Simulation summary

SevenNet-0 (machine-learned potential) gives Ba3Al2TiO8 [Cm] an atomic volume of 15 Å³ per atom. r2SCAN meta-GGA predicts that Cr<sub>2</sub>BiCo<sub>3</sub>O<sub>8</sub> [#166] has a net magnetic moment μ of 0.3 μ_B/atom. MACE-MPA-0 (machine-learned potential) predicts that ScBiFe2O6 [R3] has a bulk modulus K of 131 GPa. DFT (PBEsol) gives Co<sub>3</sub>Ni<sub>4</sub>Cu<sub>3</sub> [#156] (+1% (0001) biaxial strain) a net magnetic moment μ of 0.7 μ_B/atom. DFT (PBEsol) predicts that GaAlP<sub>2</sub> [#156] (at the lattice parameters of GaAlAs<sub>2</sub>) has an average nearest-neighbor distance of 2.452 angstrom and a P-site bond length averaged over the 4 nearest neighbours of 2.456 angstrom. r2SCAN meta-GGA gives Ru<sub>3</sub>Pt [#221] an elastic stiffness constant C<sub>44</sub> of 243.1 GPa, a Voigt-Reuss-Hill Poisson ratio ν<sub>VRH</sub> of 0.241, a v<sub>L</sub> (polycrystal) of 6.327 km s⁻¹, a polycrystalline transverse sound velocity of 3.696 km s⁻¹ and a Debye temperature from elastic constants of 506.8 K. DFT (PBEsol) gives CSi<sub>2</sub> [#164] (uniaxial strain ε = -0.75% along [11-20]) a cell length a of 3.190 angstrom, a lattice parameter c of 8.661 angstrom, a crystal density of 2.978 g/cc, an average nearest-neighbor distance of 1.905 angstrom, a distance from carbon to the closest atom in its first coordination shell of 1.892 angstrom and a d<sub>max</sub> from C to its first coordination shell of 1.937 angstrom. DFT (PBEsol) gives MgV<sub>2</sub>O<sub>4</sub> [#141] (+0.5% (001) biaxial strain) a calculated band gap E<sub>g</sub> of 0.0 eV. DFT (PBE) gives ScV5Ge5 [C2/m] a net magnetic moment μ of 0.0 μ_B/atom. PET-OMAD-S+D3(BJ) (machine-learned potential) predicts that Al<sub>3</sub>PAsSb [#44] has a polycrystalline shear modulus in the Voigt-Reuss-Hill approximation of 32.85 GPa, a modulus of elasticity (Hill average) of 85.31 GPa, a Voigt-Reuss-Hill Poisson ratio ν<sub>VRH</sub> of 0.299, a H<sub>V</sub> (empirical estimate) of 4.960 GPa, a v<sub>L</sub> (polycrystal) of 5.579 km s⁻¹ and a polycrystalline transverse sound velocity of 2.989 km s⁻¹. When unstrained ReO3 (Pm-3m) is measured, the band gap is 0 eV (metallic, no gap). DFT-LDA gives cubic ReO<sub>3</sub> (uniaxial strain ε = +1% along [001]) a calculated band gap E<sub>g</sub> of 0.0 eV. PET-OMat-S (machine-learned potential) predicts that V2Ti2S7Se [P3m1] (remark: doubtful: it includes the strain energy of another functional's geometry) has a formation energy from the elements of -1.0 eV/atom. DFT (PBE) predicts that WSn2 [P6422] has an atomic volume of 20 Å³ per atom. DFT-LDA gives TaCuAl<sub>10</sub> [#148] (uniaxial strain ε = +2% along [0001]) a calculated band gap E<sub>g</sub> of 0.0 eV. PET-MAD-S 1.6 (machine-learned potential) gives Mg<sub>3</sub>ZnO<sub>4</sub> [#221] (+1.6% (001) biaxial strain, out-of-plane dimension fixed) an E<sub>strain</sub> of 5.411 meV per atom and an avg. in-plane stress (+ = tension) of 5.500 GPa. r2SCAN meta-GGA gives Ge<sub>5</sub>SiN<sub>8</sub> [#166] (uniaxial strain ε = -2.4% along [1-100]) an atomic volume of 9 Å³ per atom.